Calculated properties

Formula, Space group, Case, Functional, Remark, Energy relative to the rocksalt structure [meV/atom]
ScN, P63/mmc, -, GGA-PBEsol, -, 350.4
germanium(II) sulfide (GeS), F-43m, -, LDA (VWN), doubtful: it includes the strain energy of another functional's geometry, 392.7
AsTe, P63/mmc, started as NiAs type, PET-OMAD-S (machine-learned potential), -, 119.2
alpha-germanium monotelluride, R3m, -, r2SCAN+rVV10, doubtful: it includes the strain energy of another functional's geometry, -26.58
B4 magnesia, -, -, SevenNet-l3i5 (machine-learned potential), -, 76.28
cadmium(II) telluride (CdTe), P6_3/mmc, -, PET-OMat-S (machine-learned potential), -, -42.64
rubidium bromide (RbBr), P6_3/mmc, -, GGA-PBE, -, 40.91
WC-type niobium mononitride, -, -, GGA-PBEsol, doubtful: it includes the strain energy of another functional's geometry, -163.7
hafnium mononitride (HfN), P-6m2, -, GGA-PBE, doubtful: it includes the strain energy of another functional's geometry, 381.6
zinc-blende magnesium sulphide, -, -, WC, doubtful: it includes the strain energy of another functional's geometry, 80.73
caesium chloride (CsCl), P6_3/mmc, -, MS2, -, 46.81
lithium chloride (LiCl), P6_3mc, -, r²SCAN, -, 0.74
B2 calcium monotelluride, -, -, PET-OMat-S (machine-learned potential), -, 307.1
lead(II) telluride (PbTe), Cmcm, -, rSCAN, doubtful: it includes the strain energy of another functional's geometry, 43.26
scandium monoarsenide (ScAs), P6_3/mmc, hexagonal wurtzite as starting point, MACE-MPA-0 (machine-learned potential), -, 212.7
vanadium mononitride (VN), P6_3mc, -, GGA-PBE, doubtful: it includes the strain energy of another functional's geometry, 171.5